{"compound": "Lu3Ni2Ir4B3", "space_group": "C2", "method": "DFT (r2SCAN)", "calculated band gap [eV]": 0.00}
{"compound": "LaAuBi2", "space_group": "P4/nmm", "method": "DFT (r2SCAN)", "magnetic moment per atom [Bohr magnetons per atom]": 0.00}
{"compound": "MoAsTeSe", "space_group": "P-3m1", "method": "hybrid DFT (HSE06)", "calculated band gap [eV]": 0.69}
{"compound": "CsCl-type ZrCo", "method": "DFT (r2SCAN)", "calculated density [g cm⁻³]": 7.54, "cohesive energy E_c [eV atom⁻¹]": 5.53, "density of states at the Fermi energy [per eV per atom]": 0.52, "expt.": "density = 7.7 g/cm³"}
{"compound": "MgGeO3", "space_group": "C2/m", "method": "DFT (r2SCAN)", "calculated density [g cm⁻³]": 4.44, "E_hull (compound itself excluded from the hull) [meV per atom]": 8, "cohesive energy E_c [eV atom⁻¹]": 5.17, "expt.": "MgGeO3 (ilmenite, R-3): density = 4.97 g/cm³"}
{"compound": "TiNbSbO6", "space_group": "P21/c", "method": "r2SCAN with independent particles and HSE06's gap, at 589 nm", "birefringence Δn at 589 nm for a photon energy below the direct gap": 0.129, "real part of the refractive index at 589 nm (provided the direct gap exceeds the photon energy)": 2.46}
{"compound": "Na2H4Te2O7", "space_group": "P-1", "method": "DFT (r2SCAN)", "calculated band gap [eV]": 4.16}
{"compound": "SmMgCuAs2", "space_group": "P3m1", "method": "hybrid DFT (HSE06)", "remark": "4f levels left out", "calculated smallest direct gap [eV]": 1.71}